{"compound": "LiGaPaCl6", "space_group": "P-31c", "method": "r²SCAN+rVV10", "VB1–VB2 splitting in the spin channel of the VBM [eV]": 0.00, "ΔE to VB top of opposite spin [eV]": 1.52}
{"compound": "Ni2Pt3O8", "space_group": "C2/m", "method": "r²SCAN+U", "VB1–VB2 splitting in the spin channel of the VBM [eV]": 0.25}
{"compound": "AgZrSi2O7", "space_group": "C2", "method": "r2SCAN", "VB1–VB2 splitting in the spin channel of the VBM [eV]": 0.19}
{"compound": "La3MnGa5O14", "space_group": "P321", "method": "r²SCAN+U", "VB1–VB2 splitting in the spin channel of the VBM [eV]": 0.00}
{"compound": "Cs2LiMoF6", "space_group": "Fm-3m", "method": "r²SCAN+U", "VB1–VB2 splitting in the spin channel of the VBM [eV]": 0.00}
{"compound": "CaAg2ZnF8", "space_group": "P-1", "method": "r2SCAN", "VB1–VB2 splitting in the spin channel of the VBM [eV]": 0.06}
{"compound": "InMoOF2", "space_group": "P4/mmm", "method": "r²SCAN+U", "VB1–VB2 splitting in the spin channel of the VBM [eV]": 0.00}
{"compound": "CsPa2Cl8", "space_group": "P-1", "method": "r²SCAN+rVV10", "VB1–VB2 splitting in the spin channel of the VBM [eV]": 0.25}
{"compound": "CoGeTeO6", "space_group": "P-31c", "method": "r²SCAN+U", "VB1–VB2 splitting in the spin channel of the VBM [eV]": 0.00}
{"compound": "CdIrBr6", "space_group": "C2/m", "method": "r²SCAN+rVV10", "VB1–VB2 splitting in the spin channel of the VBM [eV]": 0.12}
{"compound": "C18H34N4NiO14", "space_group": "P-1", "method": "r²SCAN+rVV10", "VB1–VB2 splitting in the spin channel of the VBM [eV]": 0.04, "ΔE to VB top of opposite spin [eV]": 0.06}
{"compound": "BiFeSc2O6", "space_group": "R3", "method": "r²SCAN+U", "VB1–VB2 splitting in the spin channel of the VBM [eV]": 0.11}
{"compound": "BaCuIrO6", "space_group": "C2", "method": "r2SCAN", "VB1–VB2 splitting in the spin channel of the VBM [eV]": 0.04}
{"compound": "Rb2TlVI6", "space_group": "R-3", "method": "r²SCAN+U+rVV10", "VB1–VB2 splitting in the spin channel of the VBM [eV]": 0.00}
{"compound": "Zr3SBr7", "space_group": "P3m1", "method": "r²SCAN+rVV10", "VB1–VB2 splitting in the spin channel of the VBM [eV]": 0.00}
{"compound": "KMoO(P2O7)", "space_group": "P21/c", "method": "r²SCAN+U", "VB1–VB2 splitting in the spin channel of the VBM [eV]": 0.00}
{"compound": "BiMoO4", "space_group": "Pnc2", "method": "r²SCAN+U", "VB1–VB2 splitting in the spin channel of the VBM [eV]": 0.46}
{"compound": "Rb4IO5", "space_group": "I4", "method": "r2SCAN", "VB1–VB2 splitting in the spin channel of the VBM [eV]": 0.73}
{"compound": "K2MgFeCl6", "space_group": "C2/m", "method": "r²SCAN+U", "VB1–VB2 splitting in the spin channel of the VBM [eV]": 0.85}
{"compound": "KLiReF6", "space_group": "P-31c", "method": "r2SCAN", "VB1–VB2 splitting in the spin channel of the VBM [eV]": 0.00}
{"compound": "LiZnF4", "space_group": "P21/c", "method": "r2SCAN", "VB1–VB2 splitting in the spin channel of the VBM [eV]": 0.10, "ΔE to VB top of opposite spin [eV]": 0.13}
{"compound": "gadolinium oxyhydroxide", "space_group": "P21/m", "method": "r2SCAN", "VB1–VB2 splitting in the spin channel of the VBM [eV]": 0.29}
{"compound": "La2FeAlO6", "space_group": "R-3", "method": "r²SCAN+U", "VB1–VB2 splitting in the spin channel of the VBM [eV]": 0.00}
{"compound": "Ag2NiAlF7", "space_group": "Imma", "method": "r²SCAN+U", "VB1–VB2 splitting in the spin channel of the VBM [eV]": 0.00}